- Sr₂Mg₃In₄Al (space group P4̄m2): r2SCAN meta-GGA reflectance (450 nm) 64 %, reflectance (550 nm) 58 %, reflectance (633 nm) 52 %, reflectance (650 nm) 52 %